DFT results

| Compound | System | Method | Remark | Result |
|---|---|---|---|---|
| a-InGaZnO$_{4}$ cooled at a rate of 270 × 10¹² K/s | O atom (bonded to 1 In, 1 Ga and 1 Zn at 1.79 to 2.13 Å), pristine, quenched model 3 | r2SCAN with semicore states | such values missed their lab check; a learned potential made the glass | quadrupole coupling C_Q of ¹⁷O 5.00 MHz |
| amorphous In-Ga-Zn-O (In:Ga:Zn = 4:2:3) | O atom (bonded to 1 In, 1 Ga and 2 Zn; 2.96 Å from the defect) at an O vacancy holding one H (charge +1; as H on metal; the missing O was bonded to 3 In; nearest metals In at 2.1 Å, In at 2.2 Å, In at 2.4 Å, In at 3.1 Å and In at 3.2 Å) | LAK on r2SCAN geometries | such values missed their lab check; a learned potential made the glass | quadrupole coupling C_Q of ¹⁷O -2.46 MHz |
| amorphous In-Ga-Zn-O (In:Ga:Zn = 10:1:1) | O atom (bonded to 4 In; 3.04 Å from the defect) at an O vacancy (charge +2; the missing O was bonded to 3 In; nearest metals In at 2.3 Å, In at 2.3 Å, In at 2.5 Å, In at 3.1 Å and In at 3.2 Å) | LAK on r2SCAN geometries | such values missed their lab check; a learned potential made the glass | quadrupole coupling C_Q of ¹⁷O 3.42 MHz |
| amorphous In-Ga-Zn oxide (In:Ga:Zn = 1:1:2) | O atom (bonded to 1 In, 1 Ga and 2 Zn; to 1 In, 1 Ga and 1 Zn without the defect; 3.47 Å from the defect) at an O vacancy holding two H (charge +2; as one H on metal and a hydroxyl; the missing O was bonded to 2 In and 2 Zn; nearest metals In at 2.0 Å, Zn at 2.5 Å, In at 2.8 Å, Zn at 3.1 Å and Zn at 3.5 Å) | HSE06 on r2SCAN geometries | such values missed their lab check; a learned potential made the glass | quadrupole coupling C_Q of ¹⁷O -1.10 MHz |
| amorphous In-Ga-Zn-O (In:Ga:Zn = 1:3:2) | O atom (bonded to 1 In and 2 Ga; 3.24 Å from the defect) at an O vacancy (charge 0; the missing O was bonded to 2 In and 1 Ga; nearest metals In at 1.6 Å, Ga at 1.9 Å, In at 2.0 Å, Ga at 3.2 Å and Ga at 3.2 Å) | r2SCAN | such values missed their lab check; a learned potential made the glass | quadrupole coupling C_Q of ¹⁷O 5.43 MHz; field-gradient asymmetry η 0.08 |
| amorphous In-Ga-Zn-O (In:Ga:Zn = 2:1:1) | O atom (bonded to 3 In and 1 Ga; 2.86 Å from the defect) at an O vacancy (charge 0; the missing O was bonded to 1 In, 1 Ga and 1 Zn; nearest metals Ga at 1.5 Å, In at 1.9 Å, Zn at 2.5 Å, Ga at 3.4 Å and Zn at 3.5 Å) | r2SCAN | such values missed their lab check; a learned potential made the glass | quadrupole coupling C_Q of ¹⁷O 2.07 MHz; field-gradient asymmetry η 0.84 |
| Ga$_{2}$O$_{3}$ in the amorphous state | O atom (bonded to 3 Ga; 2.46 Å from the defect) at an O vacancy (charge +2; the missing O was bonded to 3 Ga; nearest metals Ga at 2.1 Å, Ga at 2.1 Å, Ga at 2.3 Å, Ga at 2.7 Å and Ga at 3.1 Å) | HSE06 on r2SCAN geometries | such values missed their lab check; a learned potential made the glass | quadrupole coupling C_Q of ¹⁷O 6.28 MHz |